Within LAK on r2SCAN geometries, an O atom (bonded to 2 In and 1 Zn; 3.53 Å from the defect) at an O vacancy (charge +2; the missing O was bonded to 1 In, 1 Ga and 1 Zn; nearest metals Ga at 2.1 Å, Zn at 2.1 Å, In at 2.5 Å, Ga at 3.0 Å and Zn at 3.4 Å) in a-InGaZnO4 (remark: such values missed their lab check; a learned potential made the glass) is found to have an electric quadrupole coupling constant C_Q of the O-17 nucleus of 4.62 MHz.